Task: estimate the r2SCAN+U result for Li2Mn(SO4)2 (P21/c).
Answer: rms displacement u<sub>rms</sub> of S along [100] at T = 298 K 0.084 Å, b-axis RMS displacement of S at 298 K 0.084 Å, root mean square atomic displacement (S, ∥ c, 298 K) 0.090 Å, rms displacement u<sub>rms</sub> of O along [100] at T = 298 K 0.117 Å, b-axis RMS displacement of O at 298 K 0.110 Å and root mean square atomic displacement (O, ∥ c, 298 K) 0.117 Å

Q: What does r2SCAN give for In<sub>2</sub>Mg<sub>5</sub> (Ibam)?
A: The ω<sub>p</sub> is 5.3 eV, the v<sub>F</sub>,rms is 0.85 ×10⁶ m/s, the N(E<sub>F</sub>) for both spins is 0.34 per eV per atom, the λ is 0.38, the electron–phonon transport coupling constant λ<sub>tr</sub> is 0.37 and the λ<sub>tr</sub>-weighted median phonon energy is 11 meV.